crystal & space group & theory & heat of formation [eV/atom] \\
\hline
PbYAgS$_{2}$Se & Cmcm, orthorhombic & r2SCAN+rVV10+SOC & -1.2 \\